Formula & Space group & Case & Theory & Theoretical energy gap [eV] & experimental value \\
\hline
hexagonal zinc(II) selenide & - & (11$\bar{2}$0) biaxial strain, ε = +1% & GGA-PBEsol & 1.16 & unstrained ZnSe (wurtzite, P63mc): band gap = 2.8 eV \\
copper zinc silicon sulfide & Pmn2$_1$, orthorhombic & (001) biaxial strain, ε = +1.5% & HSE06 & 2.57 & unstrained Cu2ZnSiS4 (orthorhombic, wurtzite-derived, Pmn21): band gap = 2.94 eV \\
Pd3In & Pm-3m & - & HSE06 & 0.00 & - \\
CsRbLi$_2$Te$_2$ & P4mm, tetragonal & - & evGW0@PBEsol & 3.62 & - \\
xenon dibromide & I4/mmm, tetragonal & - & revPBE0 & 4.22 & - \\
RbBe$_4$As$_3$ & P4/mmm, tetragonal & - & evGW@r²SCAN & 1.34 & - \\
CaScCu2Pb2 & P-3m1 & +1.5% biaxial strain in the (0001) plane & r²SCAN+SOC & 0.00 & - \\
In$_3$Ga$_5$P$_2$As$_6$ & R3m, rhombohedral & (0001) biaxial strain, ε = +0.8% & GGA-PBEsol & 0.00 & - \\
Ga$_4$C$_3$ & R$\bar{3}$m, rhombohedral & (0001) biaxial strain, ε = -1.6% & HSE06 & 0.97 & - \\
In$_2$Al$_2$P$_3$Sb & R3m, rhombohedral & - & LDA & 0.40 & - \\
Y2Sc3In2N7 & R3m & -4.5% biaxial strain in the (0001) plane & DD-PBE0 & 0.99 & - \\
BePbS$_2$ & Pmc2$_1$, orthorhombic & - & HSE06 & 1.86 & - \\
BaMgPt$_2$Al & I$\bar{4}$m2, tetragonal & - & HSE06 & 0.00 & - \\
C$_2$F$_6$O$_3$ & P$\bar{1}$, triclinic & at p = 6 GPa & DD-RSH-CAM & 12.50 & - \\
La$_2$PdZn & Amm2, orthorhombic & - & mBEEF & 0.00 & - \\
AgAlCOCl4 & P-1 & - & r²SCAN-L & 4.22 & - \\
magnesium telluride & F$\bar{4}$3m, cubic & +2% strain along [001], no Poisson relaxation & HSE06 & 3.13 & unstrained MgTe (zincblende, F-43m): band gap = 3.4 eV (direct, low temperature) \\
Sn2GeSiO8 & Imm2 & - & HSE06 & 3.57 & - \\
ordered Mg$_{0.75}$Zn$_{0.25}$O & Cmmm, orthorhombic & (001) in-plane biaxial strain of +2%, no out-of-plane cell relaxation & GW (G₀W₀@HSE06) & 6.02 & - \\
Ca$_2$SnSb$_2$ & Immm, orthorhombic & - & HSE06 & 0.00 & - \\
La2Ag3Al & Cm & - & r²SCAN & 0.00 & - \\
zinc-blende beryllium sulphide & - & - & QSGW & 5.00 & band gap = 5.5 eV \\
KCuSe & P$\bar{6}$m2, hexagonal & - & r²SCANh & 1.12 & - \\
SnPb$_2$SiO$_8$ & P2/m, monoclinic & - & PBE0 & 2.33 & - \\
corundum-type titanium sesquioxide & - & - & TASK & 0.00 & band gap = 0.2 eV (corundum, approximate, semiconducting phase below 390 K) \\
Ba4SSe3 & Cmmm & - & WC & 1.93 & - \\
BaLaZr$_2$O$_6$ & P4/mmm, tetragonal & - & HSE06 & 0.00 & - \\
MgCdZnO$_3$ & P3m1, trigonal & - & WC & 0.53 & - \\
ScAu5 & F-43m & - & GGA-PBEsol & 0.00 & - \\
B$_2$AsP & P$\bar{4}$m2, tetragonal & - & r²SCAN & 1.29 & - \\
K2Na2SSe & P4mm & - & LDA & 1.95 & - \\
periclase (magnesia) & - & +1% [001] uniaxial strain & HSE06 & 6.51 & unstrained MgO (Fm-3m): band gap = 7.8 eV (direct) \\